Computed values

When Si<sub>0.5</sub>Ge<sub>0.5</sub> contacted by amorphous Ti<sub>0.50</sub>(Si,Ge)0.50 (wide sample 3) with the Si atom at site 1 of plane 5 (first neighbours: 3 Ge, 1 Si) replaced by Sb is calculated with HSE06 + SOC, the E<sub>seg</sub> (bulk → site) is -0.797 eV and the ΔΦ<sub>Bn</sub> is -0.447 eV.

We ran PET-MAD (a learned potential, unrelaxed) on S substituting for Si on the film side of the a-Ti<sub>0.33</sub>(Si,Ge)0.67/Si<sub>0.5</sub>Ge<sub>0.5</sub> contact (site 7, coordinated to 4 Ti, 2 Ge and 2 Si, sample 4) and found that its E<sub>seg</sub> (bulk → site) is -1.88 eV.

We ran HSE06 + SOC on a-Ti<sub>0.50</sub>Si<sub>0.50</sub>/Si (contact sample 11, dopant: As_Si, plane 5, site 1, NN: 4 Si) and found that its E<sub>seg</sub> (bulk → site) is -0.312 eV and its ΔΦ<sub>Bn</sub> is -0.656 eV.

When Se for Si in plane 1 (site 4, with 4 Ti, 1 Ge and 2 Si as neighbours) at a contact of amorphous Ti0.50(Si,Ge)0.50 on Si0.5Ge0.5, sample 2 is calculated with r2SCAN (VASP, relaxed), the E<sub>seg</sub> (bulk → site) is -1.65 eV, the ΔΦ<sub>Bn</sub> is -0.0573 eV and the ΔV on dopant incorporation is 15.3 Å³.

When Al for Ge in plane 2 (site 4, with 1 Ti, 3 Ge and 1 Si as neighbours) at a contact of amorphous Ti0.33(Si,Ge)0.67 on Si0.5Ge0.5, sample 4 is calculated with r2SCAN (our DFT code, on VASP's structure), the E<sub>seg</sub> (bulk → site) is -0.876 eV and the ΔΦ<sub>Bn</sub> is 0.296 eV.

When the Se_Si defect coordinated to 4 Ti and 2 Si at site 3 in plane 1 of Si/a-Ti<sub>0.50</sub>Si<sub>0.50</sub> junction sample 14 is calculated with r2SCAN (VASP, relaxed, force limit: 0.01), the E<sub>seg</sub> (bulk → site) is -1.52 eV, the ΔΦ<sub>Bn</sub> is -0.0209 eV and the ΔV on dopant incorporation is 3.56 Å³.

We ran r2SCAN (VASP, relaxed) on a-Co<sub>0.50</sub>Si<sub>0.50</sub>/Si (contact sample 2, dopant: Se_Si, plane 3, site 3, NN: 4 Si) and found that its E<sub>seg</sub> (bulk → site) is -0.79 eV, its ΔΦ<sub>Bn</sub> is -1.00 eV and its ΔV on dopant incorporation is 5.43 Å³.

When a-Ti<sub>0.50</sub>Si<sub>0.50</sub>/Si (contact sample 10, dopant: Sb_Si, plane 2, site 1, NN: 4 Si) is calculated with PET-MAD (a learned potential, unrelaxed), the E<sub>seg</sub> (bulk → site) is -0.121 eV.

We ran PET-MAD (a learned potential, unrelaxed) on sample 4 of the Si<sub>0.5</sub>Ge<sub>0.5</sub>/amorphous Ti<sub>0.33</sub>(Si,Ge)0.67 junction with Si replaced by As at site 3 of plane 1 (neighbour shell of 2 Ti, 2 Ge and 2 Si) and found that its E<sub>seg</sub> (bulk → site) is 0.0747 eV.

When B for Si in plane 4 (site 4, with 4 Si as neighbours) at a contact of amorphous Ti0.50Si0.50 on Si, sample 1 is calculated with r2SCAN (our DFT code, unrelaxed), the E<sub>seg</sub> (bulk → site) is -0.561 eV and the ΔΦ<sub>Bn</sub> is 0.616 eV.

We ran r2SCAN (VASP, relaxed) on C for Si in the film (site 3, with 5 Ti and 2 Si as neighbours) at a contact of amorphous Ti0.50Si0.50 on Si, sample 3 and found that its E<sub>seg</sub> (bulk → site) is -1.60 eV, its ΔΦ<sub>Bn</sub> is 0.110 eV and its ΔV on dopant incorporation is -0.385 Å³.

We ran HSE06 + SOC on Ga_Si in the film at the a-Ti<sub>0.50</sub>Si<sub>0.50</sub>/Si interface (sample 9, site 5, neighbors: 7 Ti, 1 Si) and found that its E<sub>seg</sub> (bulk → site) is -0.837 eV and its ΔΦ<sub>Bn</sub> is 0.00402 eV.

We ran PET-MAD (a learned potential, unrelaxed) on Al_Si in the film at the a-Ti<sub>0.33</sub>Si<sub>0.67</sub>/Si interface (sample 1, site 6, neighbors: 5 Ti, 3 Si) and found that its E<sub>seg</sub> (bulk → site) is -0.434 eV.

We ran PET-MAD (a learned potential, unrelaxed) on Ga substituting for Si in the amorphous Ti<sub>0.50</sub>(Si,Ge)0.50 film of a contact to Si<sub>0.5</sub>Ge<sub>0.5</sub> (sample 4, site 8, 6 Ti and 2 Si neighbors) and found that its E<sub>seg</sub> (bulk → site) is 0.339 eV.

When sample 1 of the Si<sub>0.5</sub>Ge<sub>0.5</sub>/amorphous Ti<sub>0.62</sub>(Si,Ge)0.38 junction with Si replaced by B at site 3 of plane 1 (neighbour shell of 2 Ti, 1 Ge and 2 Si) is calculated with PET-MAD (a learned potential, unrelaxed), the E<sub>seg</sub> (bulk → site) is -0.413 eV.

When the P_Si defect coordinated to 2 Ge and 2 Si at site 2 in plane 3 of Si<sub>0.5</sub>Ge<sub>0.5</sub>/a-Ti<sub>0.50</sub>(Si,Ge)0.50 junction sample 9 is calculated with r2SCAN (VASP, relaxed), the E<sub>seg</sub> (bulk → site) is -0.161 eV, the ΔΦ<sub>Bn</sub> is -0.405 eV and the ΔV on dopant incorporation is 4.84 Å³.